cubic LiN4PZn3 in P-43m by DFT-r2SCAN => mass per unit volume 5.41 g/cm^3, energy relative to the most stable decomposition products 227 meV per atom, cohesive energy 3.44 eV per atom
tetragonal Fe3N4Ti in I-42m by DFT-r2SCAN => magnetization M 0.0 μ_B/atom
cubic BaFe6O10 in F23 by r2SCAN+U => magnetization M 0.0 μ_B/atom
hexagonal CsF3V in P63/mmc by DFT-HSE06 => magnetization M 0.0 μ_B/atom
(10-11)-oriented hexagonal niobium nitride surface in P-62m by DFT-r2SCAN => work function φ 3.9 eV [experiment: NbN (phase not stated): work function = 3.92 eV]
hexagonal Ga3Mo10N16 in P63/mmc by the learned potential PET-MAD, at its own relaxed structure and not DFT's => volume after relaxation with a machine learning potential 10.70 Å^3/atom, MLIP formation energy (MLIP-relaxed structures) -0.474 eV per atom, energy relative to competing phases from a machine-learning potential at its own optimized geometries 89 meV per atom
monoclinic Al2Au2Zr in C2/m by DFT-r2SCAN => magnetization M 0.0 μ_B/atom
orthorhombic InN5Zr3 in Pmma by DFT-r2SCAN => mean atomic volume 14 Å^3/atom